Within SCAN, an ultrathin sheet of 2H-WTe2 in P6_3/mmc, #194 (1 layer) is found to have an ionization energy of 4.78 eV.
Within DFT (PBEsol), the (110) surface of Fe2Co3Ga in P4/mmm (4.0 Å film) is found to have a spin polarisation near the Fermi level of -62.97 % and a largest spin moment on one atom of 2.742 μB.